First-principles data

| compound | space group | system | functional | result |
|---|---|---|---|---|
| CaLa2Hg3 | P4/mmm | - | r2SCAN+SOC | volume 28.4 Å³/atom |
| Fe1 Hf1 Ni1 Si2 | I-4m2 | - | optPBE-vdW | volume 13.7 Å³/atom |
| Ge1 K6 Pb1 Se6 | Cm | - | PBEsol | energy of formation -0.92 eV/atom |
| Cd1 Hg5 Te6 | P3m1 | under uniaxial strain of -0.8% in the [0001] direction | Stillinger-Weber (force field) | energy relative to the unstrained cell 0.326 meV/atom; uniaxial stress, positive in tension -0.399 GPa |